Calculations on the adsorbed product of the step Ti(NMe2)3* → Ti(NMe2)2* + NMe2* (earlier: Ti(NMe2)4 dissociates at its bond to NMe2) on bare W(110) (coverage 0.88 per nm²) with r²SCAN on r²SCAN+rVV10 geometries (remark: the product may have lower forms) yield a work function with the adsorbate present of 3.29 eV.